First-principles data

AlSiP [P3m1], absolute temperature 600 K
functional: DFT-r2SCAN
upper cut-off frequency enclosing 50% of the integrated spectral thermal conductivity κ(ω): 101 cm^-1
upper cut-off frequency enclosing 90% of the integrated spectral thermal conductivity κ(ω): 212 cm^-1

BaZrTeO6 [P-31c], at 300 K
functional: DFT-r2SCAN
upper cut-off frequency enclosing 50% of the integrated spectral thermal conductivity κ(ω): 59 cm^-1
upper cut-off frequency enclosing 90% of the integrated spectral thermal conductivity κ(ω): 224 cm^-1

AgMnInTe3 [Cm], absolute temperature 300 K
functional: r2SCAN+rVV10
upper cut-off frequency enclosing 50% of the integrated spectral thermal conductivity κ(ω): 20 cm^-1
upper cut-off frequency enclosing 90% of the integrated spectral thermal conductivity κ(ω): 57 cm^-1

Y4GeO8 [Pnma], absolute temperature 600 K
functional: DFT-r2SCAN
upper cut-off frequency enclosing 50% of the integrated spectral thermal conductivity κ(ω): 81 cm^-1
upper cut-off frequency enclosing 90% of the integrated spectral thermal conductivity κ(ω): 266 cm^-1

Mg14ZnNiO16 [P4/mmm], absolute temperature 600 K
functional: r2SCAN+U
upper cut-off frequency enclosing 50% of the integrated spectral thermal conductivity κ(ω): 72 cm^-1
upper cut-off frequency enclosing 90% of the integrated spectral thermal conductivity κ(ω): 352 cm^-1

ordered TiGe0.5Si1.5 [Pmmn], absolute temperature 600 K
functional: DFT-r2SCAN
upper cut-off frequency enclosing 50% of the integrated spectral thermal conductivity κ(ω): 148 cm^-1
upper cut-off frequency enclosing 90% of the integrated spectral thermal conductivity κ(ω): 292 cm^-1

calcium scandate [Pnma], absolute temperature 300 K
functional: DFT-r2SCAN
upper cut-off frequency enclosing 50% of the integrated spectral thermal conductivity κ(ω): 105 cm^-1
upper cut-off frequency enclosing 90% of the integrated spectral thermal conductivity κ(ω): 269 cm^-1

CaZn2TeO6 [R3], absolute temperature 300 K
functional: DFT-r2SCAN
upper cut-off frequency enclosing 50% of the integrated spectral thermal conductivity κ(ω): 60 cm^-1
upper cut-off frequency enclosing 90% of the integrated spectral thermal conductivity κ(ω): 236 cm^-1

BaPdRhO6 [P312], absolute temperature 600 K
functional: DFT-r2SCAN
upper cut-off frequency enclosing 50% of the integrated spectral thermal conductivity κ(ω): 72 cm^-1
upper cut-off frequency enclosing 90% of the integrated spectral thermal conductivity κ(ω): 260 cm^-1

copper thiophosphate [Pmn21], absolute temperature 300 K
functional: DFT-r2SCAN
upper cut-off frequency enclosing 50% of the integrated spectral thermal conductivity κ(ω): 40 cm^-1
upper cut-off frequency enclosing 90% of the integrated spectral thermal conductivity κ(ω): 63 cm^-1

ZnSc2Se4 [Fd-3m], at 600 K
functional: DFT-r2SCAN
upper cut-off frequency enclosing 50% of the integrated spectral thermal conductivity κ(ω): 43 cm^-1
upper cut-off frequency enclosing 90% of the integrated spectral thermal conductivity κ(ω): 111 cm^-1

aluminum thiophosphate [P-42c], absolute temperature 600 K
functional: r2SCAN+rVV10
upper cut-off frequency enclosing 50% of the integrated spectral thermal conductivity κ(ω): 194 cm^-1
upper cut-off frequency enclosing 90% of the integrated spectral thermal conductivity κ(ω): 325 cm^-1